DFT results

N on the O site near the a-SiO₂/a-InGaZnO₄ heterointerface (interface model 2), a-InGaZnO₄ side of interface 1, d = 1.5 Å by HISS (remark: one site in one model; an unsure charge correction; the same calculation in HSE06 missed its lab check) → thermodynamic transition level ε(+3/+1) relative to the valence band maximum of amorphous InGaZnO₄ 1.54 eV